Calculated properties

formula  symmetry  system  observed  method  remark  result
Zn2SSe  Pmc21  (010) surface, 13.7 Å film  -  DFT (PBE)  -  ionization energy 5.7 eV
HfTiC2  P4/mmm  (110) surface, 6.7 Å film  -  DFT (PBE)  -  DOS within ~0.2 eV of E_F 0.201 states/eV per atom
Al3 As1 In1 Sb3(11-20) slab  R3m, No. 160  d_slab = 8.7 Å  -  r2SCAN meta-GGA  -  calculated direct gap E_g,dir 0.791 eV
ZrS2  P63mc  sheet, 1 layer  bulk ZrS2 (C6, P-3m1): band gap = 1.68 eV (indirect)  HSE06@PBE  -  calculated bandgap energy 2.1 eV
C4 Si3 Sn1(11-20) slab  R3m, No. 160  d_slab = 8.1 Å  -  DFT (PBE)  -  E_surf 2.1 J/m²
Ge2 S1 Se1  P21/m, No. 11  two-dimensional crystal, 4 monolayers  -  rev-vdW-DF2  doubtful  hole effective mass (harmonic mean over directions) 0.528 m_e
Al1 As2 Ga3 P2(0 1 0) slab  Cm, No. 8  d_slab = 3.9 Å  -  HSE06@PBE  -  calculated bandgap energy 2.5 eV
alpha-lithium aluminium oxide  -  neutral F interstitial, -0.75% biaxial strain in the (0001) plane (cubic {111}), 28-atom supercell  -  HSE06@PBE  -  calculated max. energy gap near E_F 4.878 eV; calculated electronic gap between occupied and empty levels 3.372 eV; M_tot per cell 1 Bohr magnetons; max. atomic spin moment m_s 0.320 Bohr magnetons
YNi2B2C  I4/mmm  Au substituting for Ni, 10% Au  -  DFT (PBEsol)  -  DOS within ~0.4 eV of E_F 0.427 states/eV per atom
Mo1 Re1 Se4  Cm, No. 8  -  -  rSCAN  doubtful: it includes the strain energy of another functional's geometry  E_form -0.5 eV per atom
SnGeSi4  Cm  -  -  AM05  -  calculated bandgap energy 0.3 eV
Al3 N4 Y1  Pmmm, No. 47  -  -  PET-OMat-S (machine-learned potential)  -  volume per atom 10 A^3/atom
Al2 Ge1 O7 Si1(0 1 0) slab  Cm, No. 8  d_slab = 3.9 Å  -  HSE06@PBE  -  calculated direct gap E_g,dir 2.962 eV
Co5 O8  F-43m, No. 216  Cu-for-Co substitution (4-fold site), 1 out of 10  -  DFT (PBEsol)  doubtful  DOS within ~0.4 eV of E_F 0.719 states/eV per atom; degree of spin polarisation around E_F -56.56 %
Co3 Ge2  P-6m2, No. 187  Sn-for-Ge substitution (8-fold site), 1 out of 12  -  DFT (PBE)  -  DOS within ~0.4 eV of E_F 1.069 states/eV per atom; degree of spin polarisation around E_F -43.61 %; M_tot per cell 13.24 Bohr magnetons; max. atomic spin moment m_s 0.958 Bohr magnetons
Au1 Cu1 Sb2(10-10) slab  P-3m1, No. 164  d_slab = 3.7 Å  -  DFT (PBEsol)  -  E_surf 0.4 J/m²
As4 Na4 Pd1 Pt1  C2/m, No. 12  -  -  DFT (PBEsol)  -  volume per atom 22 A^3/atom
As1 Cd1(0 0 1) slab  Pbca, No. 61  d_slab = 12.3 Å  -  DFT-LDA  -  calculated bandgap energy 0.4 eV
VMoN2  P-6m2  neutral N interstitial, 32-atom cell, from the pure elements  -  PET-OMAD-S (machine-learned potential)  -  defect formation enthalpy ΔH_f 2.7 eV
Br7 Cl1 Nb2  Cm, No. 8  -  -  PBE+D3(BJ)  -  E_form -1.2 eV per atom
Ga2 In1 N6 Sc3  C2/m, No. 12  -  -  DFT (PBEsol)  -  calculated bandgap energy 1.6 eV
MoGeSi  I4mm  (110) surface, 7.0 Å film  -  DFT (PBEsol)  doubtful: it includes the strain energy of another functional's geometry  E_surf 2.2 J/m²
thorium dodecaboride(0 0 1) slab  Fm-3m, No. 225  d_slab = 11.3 Å  -  r²SCAN+SOC  -  E_surf 3.6 J/m²
C6 Si5 Sn1  P3m1, No. 156  neutral Si monovacancy (site 1 of 5), 48-atom supercell, referenced to the pure elements  -  MACE-MPA-0 (machine-learned potential)  -  defect formation enthalpy ΔH_f 6.2 eV